First-principles data

CH2CHC(O)CHCHCCH adsorbed on the Mo(110) surface | r²SCAN+rVV10//rev-vdW-DF2 (remark: the same calculation in rev-vdW-DF2 missed its lab check on binding energies) | ΔG of adsorption at 200 °C and a pressure of 10 Pa, harmonic adsorbate model -6.36 eV | ΔG of adsorption at 300 °C and a pressure of 10 Pa, harmonic adsorbate model -6.00 eV | ΔG of adsorption at 400 °C and a pressure of 10 Pa, harmonic adsorbate model -5.65 eV